According to RPBE//r2SCAN+rVV10, the removal of one surface atom as GaF3(g) on HF-loaded (6.1 per nm²) GaN(10-10) with one NH2 bound to each top Ga and one H bound to each top N (surface area of 0.99 nm² per cell) (remark: not checked against measurements; an upper bound) has a removal energy at the easiest site found, with any ligands taken from the surface of 2.81 eV.
At the RPBE//r2SCAN+rVV10 level, the removal of one surface atom as H2O(g) on initially bare hexagonal La2O3(0001), after adsorbing 3.3 HCl per nm² (1.20 nm² cell) (remark: not checked against measurements; a rebuilt layer, which a real surface needn't reach; an upper bound) shows a removal energy at the easiest site found, with any ligands taken from the surface of 0.70 eV.
According to RPBE//r2SCAN+rVV10, the removal of one surface atom as RhBr3(g) on initially bare Rh(111), after adsorbing 12.1 Br per nm² (0.75 nm² cell) (remark: not checked against measurements; a rebuilt layer, which a real surface needn't reach; an upper bound; r2SCAN+rVV10's magnetism here may be an artefact) has a removal energy at the easiest site found, with any ligands taken from the surface of 1.05 eV.
At the r2SCAN+rVV10 level, the removal of one surface atom as InCl3(g) on initially unpassivated In0.5Ga0.5As(110) with chlorine adsorbed to an areal density of 8.2 atoms/nm² (surface area of 1.46 nm² per cell) (remark: not checked against measurements; a rebuilt layer, which a real surface needn't reach; an upper bound; the alloy is an ordered stand-in) shows a removal energy at the easiest site found, with any ligands taken from the surface of 2.67 eV.
At the RPBE//r2SCAN+rVV10 level, the removal of one surface atom as SiF4(g) on rearranged form of amorphous Si3N4 with F and NH, after adsorbing 0.9 HF per nm² (surface area of 1.16 nm² per cell) (remark: not checked against measurements; a rebuilt layer, which a real surface needn't reach; an upper bound; one patch of a glass that a learned potential made) shows a removal energy at the easiest site found, with any ligands taken from the surface of 5.46 eV.
According to rev-vdW-DF2//r2SCAN+rVV10, the removal of one surface atom as MgBr2(g) on hydroxyl-terminated MgO(111) slab with 13.1 bridging OH per nm², modified by substituting Br for 9.8 OH per nm² (surface area of 0.92 nm² per cell) (remark: not checked against measurements; a rebuilt layer, which a real surface needn't reach; an upper bound) has a removal energy at the easiest site found, with any ligands taken from the surface of 1.81 eV.
According to RPBE//r2SCAN+rVV10, the removal of one surface atom as H2O(g) on originally bare (1-102) face of alpha-Al2O3 after uptake of 4.1 HBr molecules per square nanometer (surface area of 1.22 nm² per cell) (remark: not checked against measurements; an upper bound) has a removal energy at the easiest site found, with any ligands taken from the surface of 2.37 eV.
According to HSE06//r2SCAN+rVV10, the removal of one surface atom as ZnBr2(g) on initially bare (10-10) surface of wurtzite ZnO, with 1.5 nm⁻² O each replaced by 2 Br (surface area of 1.34 nm² per cell) (remark: not checked against measurements; a rebuilt layer, which a real surface needn't reach; an upper bound) has a removal energy at the easiest site found, with any ligands taken from the surface of 2.29 eV.
At the rev-vdW-DF2//r2SCAN+rVV10 level, the removal of one surface atom as CO2(g) on initially bare 4H-SiC(11-20), after adsorbing 3.7 O per nm² (1.07 nm² cell) (remark: not checked against measurements; a lower structure may exist; a rebuilt layer, which a real surface needn't reach; an upper bound) shows a removal energy at the easiest site found, with any ligands taken from the surface of 7.69 eV.
According to RPBE//r2SCAN+rVV10, the removal of one surface atom as Ag(g) on initially unpassivated silver (111) surface with oxygen adsorbed to an areal density of 4.6 atoms/nm² (surface area of 0.86 nm² per cell) (remark: not checked against measurements; a rebuilt layer, which a real surface needn't reach; an upper bound) has a removal energy at the easiest site found, with any ligands taken from the surface of 2.21 eV.
According to HSE06//r2SCAN+rVV10, the removal of one surface atom as CuCl(g) on Cu2O(111), starting from the clean surface, with 4.8 O per nm² each exchanged for 2 Cl (surface area of 1.24 nm² per cell) (remark: not checked against measurements; a rebuilt layer, which a real surface needn't reach; an upper bound) has a removal energy at the easiest site found, with any ligands taken from the surface of 2.42 eV.
At the HSE06//r2SCAN+rVV10 level, the removal of one surface atom as H2O(g) on amine-functionalized monoclinic HfO2(001) with 3.8 NH2/nm² and 3.8 OH/nm², both in bridging sites, after HF adsorption at 3.8 molecules/nm² (surface area of 1.05 nm² per cell) (remark: not checked against measurements; a rebuilt layer, which a real surface needn't reach; an upper bound; the starting surface has a lower form) shows a removal energy at the easiest site found, with any ligands taken from the surface of 1.65 eV.